Calculated properties

crystal & system & theory & remark & smallest-magnitude principal component of the carbon-13 HFC tensor [MHz] & ¹³C hyperfine principal value A$_{2}$ (intermediate in magnitude) [MHz] & largest-magnitude principal component of the carbon-13 HFC tensor [MHz] & core-polarization contribution to the ¹³C isotropic hyperfine coupling constant [MHz] \\
\hline
4H-SiC & platinum replacing silicon, 4H polytype, charge 0, spin 1, on the hexagonal site of Si, about Cs symmetry, nucleus: C with 3 Si at 1.85 to 1.90 Å and 1 Pt at 2.03 Å, 2.03 Å from the atom with the most spin, mean of 2 alike & HSE06 & the ground state is unsure & 0.76 & -2.94 & 13.0 & -6.69 \\
diamond (C) & magnesium on a lattice site adjacent to a vacancy, charge +1, spin 3/2, about C2h symmetry, nucleus: C with 4 C at 1.53 to 1.54 Å, 2.41 Å from the atom with the most spin, mean of 4 alike & HSE06 & a state with opposed spins is lower; the ground state is unsure & 6.75 & 6.81 & 12.1 & -1.60 \\